Computed values

r2SCAN predicts that GaInRbCsO4 [I-4] (external pressure of 6 GPa) has a ΔV/V of -8.981 %.
r2SCAN predicts that ordered Mg0.75Zn0.25O [P-6m2] (external pressure of 6 GPa) has a ΔV/V of -3.729 %.
r2SCAN predicts that BaSe3 [P-421m] (external pressure of 1 GPa) has a ΔV/V of -2.802 %.
r2SCAN gives CuSr2O4 [I4/mmm] (external pressure of 8 GPa) a ΔV/V of -5.637 %.
r2SCAN predicts that ordered Ga0.5Al0.5N [P-4m2] (external pressure of 5 GPa) has a ΔV/V of -2.323 %.
r2SCAN predicts that InAl2P3 [I-4m2] (at 6 GPa) has a ΔV/V of -6.123 %.
r2SCAN predicts that GaPtCa2O6 [R-3] (external pressure of 12 GPa) has a ΔV/V of -5.780 %.
r2SCAN gives ordered AlSb0.75As0.25 [R-3m] (external pressure of 4.5 GPa) a ΔV/V of -5.483 %.
r²SCAN+D3(BJ) predicts that HfMoS3Te [P3m1] (at 0.5 GPa) has a ΔV/V of -1.296 %.
r2SCAN predicts that GaIn2AsSb2 [P-4m2] (external pressure of 2 GPa) has a ΔV/V of -3.659 %.
r2SCAN predicts that BeO [P63/m] (external pressure of 6 GPa) has a ΔV/V of -3.141 %.
r2SCAN predicts that Cd3SnSSe3 [R3m] (external pressure of 1 GPa) has a ΔV/V of -1.419 %.